Calculated properties

We ran PBE0-D3(BJ) on gaseous RuBr4 and found that its Ru-Br distance (centre to ligand) is 2.306 Å, its intrinsic atomic orbital charge on the central Ru is 0.75 e and its Bader charge on the central Ru is 0.98 e. We ran ωB97X-D3(BJ) on gaseous RuBr2(CO)⁺ (quartet, cation of: dibromo(carbonyl)ruthenium) (remark: a ground state's spin is unsure) and found that its Ru-Br distance (center to ligand) is 2.297 Å, its Ru-C distance is 1.919 Å, its Br-Ru-Br angle is 171 degrees and its Br-Ru-C angle is 94 degrees. When gaseous RuBr3⁻ (quintet, anion of: ruthenium tribromide) is calculated with ωB97X-D3(BJ), the Ru-Br distance (center to ligand) is 2.467 Å and the Br-Ru-Br angle is 120 degrees.